First-principles data

Pd$_3$Ge$_2$ (#164) by r2SCAN → density of electronic states g(E) within roughly 0.2 eV on either side of the Fermi level 0.540 states/eV per atom, Drude ħω_p (rms average over x, y and z) 6.357 eV, ω$_p$ (basal plane) 6.437 eV, c-axis Drude plasma frequency 6.193 eV, product of resistivity and electron mean free path, averaged over directions 8.671 10⁻¹⁶ Ω m², basal-plane ρλ 8.472 10⁻¹⁶ Ω m²
YTaN$_2$ (#194) by MS-B86bl → E$_{form}$ -1.33 eV/atom